Simulation summary

compound	space group	method	computed bandgap energy [eV]
PtNi2Al3	P4/mmm	GAM	0.00